Computed values

- fluorinated α-Al2O3(0001), with 15.3 bridging F per nm², recoil ejection of AlF from the surface, kick along the outward normal to the group AlF as a whole with ligands that it shared with its neighbours, which has 3 Al-O, 2 Al-F and 1 F-Al bonds to the surface and whose Al lies 0.84 Å below the highest atom, 1.37 nm² cell at 0 K, one trajectory after a recoil of 7.416 eV: r2SCAN molecular dynamics (remark: may be off, as the trajectory didn't conserve energy well) height gain of the AlF after 9.66 fs 0.510 Å, height gain of the AlF after 23.48 fs 1.07 Å, height gain of the AlF after 39.44 fs 1.56 Å, height gain of the AlF after 59.3 fs 2.07 Å, height gain of the AlF after 77.01 fs 2.52 Å, height gain of the AlF after 106.74 fs 3.01 Å